the Li-Zr-Pd-Al compound LiZrPdAl (space group P42/mmc, no. 131) was studied in DFT (PBEsol), where its N(E) within ~0.4 eV of E_F equals 0.469 states/eV per atom and its energy per atom referenced to the F-43m atomic arrangement equals 148.6 meV/atom.